At the PBEsol level, the (100) surface of Rb2NbO3F [I4mm] (10.0 Å film) shows an electron affinity (EA) of 3.24 eV.

According to LDA, the Sc2CrH6(111) surface [Fm-3m, No. 225] (11.2 Å film) has an electron affinity (EA) of 2.69 eV.